## Heusler HfPd2Sn (Fm-3m), (110) surface, 11.5 Å film
HSE results
remark: doubtful: it includes the strain energy of another functional's geometry
surface energy γ: 1.45 J m-2